Simulation summary

We ran rVV10 on C2N4O4Se3 (space group C2/c) and found that its heat of formation is 0.32 eV atom⁻¹. We ran MACE-MPA-0 (machine-learned potential) on the lead magnesium sulfide Pb2MgS3 (space group I4/mmm) and found that its heat of formation is -0.76 eV atom⁻¹. We ran PET-OMat-S (machine-learned potential) on intermetallic NiCu3Al3 (space group R3m) and found that its heat of formation is -0.18 eV atom⁻¹. We ran rVV10 on the tantalum vanadium nitride Ta5V3N8 (space group Amm2) (remark: doubtful: it includes the strain energy of another functional's geometry) and found that its heat of formation is -1.06 eV atom⁻¹.